Calculated properties

crystal, space group, system, theory, remark, m_e* [m_0]
Fr₂LiScBr₂Cl₄, I4/mmm, -, r2SCAN+SOC, doubtful, 2.94
Sr2ThLi2Se5, C2/m, -, r²SCAN, -, 0.57
MgBeSn2As4, I-4, -, GGA-PBEsol, -, 0.06
Ag2ZnGeS3Te, Cm, -, HSE, -, 0.17
ordered AlTe₀.₂₅Se₀.₂₅S₀.₅, R3m, -, vdW-DF3-opt2, -, 0.47
CdHgZn2Te4, P3m1, -, DFT-LDA, -, 0.04
LuGaCO, R3̄m, -, r²SCAN, -, 0.51
Ba₃Ga₂WO₉, P3̄m1, -, GGA-PBEsol, doubtful, 1.43
ordered BiSeBr₀.₇₅Cl₀.₂₅, Cm, -, TASK, -, 0.40
ordered Mg₀.₆Hg₀.₄Se, R3m, -, GGA-PBEsol, -, 0.06
rock salt CsF, -, +0.75% biaxial strain in the (001) plane, r2SCAN+SOC, -, 0.42
Ba₂HgO₂Cl₂, C2/m, -, r2SCAN+D3(BJ), -, 0.63
ordered Mg₀.₄Cd₀.₄Zn₀.₂Te, I4̄m2, -, DFT-LDA, -, 0.10
CsCaSb, P4/nmm, -, GGA-PBEsol, -, 0.30
ordered Mg₀.₂Cd₀.₄Zn₀.₄S, Imm2, -, GGA-PBEsol, -, 0.17
Cs₂KZrOCl₅, I4mm, -, r2SCAN+rVV10, doubtful, 1.84
Cs₂KInI₄, P2/m, -, r2SCAN+rVV10, -, 0.54
Tl₂GeCl₅Br, I4mm, -, r²SCAN, -, 0.46
Ca₂MgO₃, P3̄m1, -, GGA-PBEsol, -, 0.66
ordered Mg₀.₄Zn₀.₄Cd₀.₂S, Cm, -, DFT-LDA, -, 0.19
ordered ZnGe₀.₅Si₀.₅N₂, Pm, -, r²SCAN, -, 0.23
SrMg₂As₂O₈, R3̄, -, r²SCAN, -, 0.43
ordered Ge₀.₇Si₀.₃, Imm2, -, HSE, -, 0.25
Pb2ZnSeS2, C2/c, -, HSE, -, 0.29